DFT results

SrPbCl4 (space group I41/amd, no. 141); r2SCAN+rVV10; electron effective mass m*: 0.94 m_e
LaTeO4F (space group C2/m, no. 12); r²SCAN; electron effective mass m*: 1.00 m_e
Fr2PbI2Cl2 (space group I4/mmm, no. 139); r2SCAN+rVV10; electron effective mass m*: 0.41 m_e
ordered ZnSe0.875S0.125 (space group F-43m, no. 216); r²SCAN; electron effective mass m*: 0.14 m_e
TlCrMo2O8 (space group Pnma); r2SCAN+U; electron effective mass m*: 9.20 m_e
RbNpCl6 (space group P-31c, no. 163); r2SCAN+rVV10; electron effective mass m*: 6.40 m_e
Cs3ZnBr5 (space group I4/mcm); r2SCAN+rVV10; electron effective mass m*: 0.42 m_e
InS (space group R3m); r2SCAN+rVV10; electron effective mass m*: 0.19 m_e; vs expt.: InS (orthorhombic, Pnnm): electron mass = 0.4 m_e
K2Ba3Cu2Sb2S10 (space group C2/m, no. 12); r2SCAN+rVV10; electron effective mass m*: 0.94 m_e
Sr2PoO4 (space group Pbam); r²SCAN; electron effective mass m*: 0.66 m_e
Ca3MnO4 (space group C2/m, no. 12); r2SCAN+U; electron effective mass m*: 0.78 m_e
C12H12CuN2O7S (space group P-1); r2SCAN+rVV10; electron effective mass m*: 49.00 m_e
Rb2LiAlSb2 (space group Ibam, no. 72); r2SCAN+rVV10; electron effective mass m*: 0.72 m_e
CsRb4CuSb2 (space group R-3m, no. 166); r2SCAN+rVV10; electron effective mass m*: 0.23 m_e
ZrO(SO4) (space group C2/c, no. 15); r²SCAN; electron effective mass m*: 3.00 m_e
Ca2SiO4 (space group P21/c, no. 14); r²SCAN; electron effective mass m*: 0.50 m_e